Simulation summary

With r2SCAN, we obtain for Ba2ZrGeO6 (Fm-3m) (on the lattice of Ba2ZrSnO6) a theoretical Eg (direct) of 3.443 eV.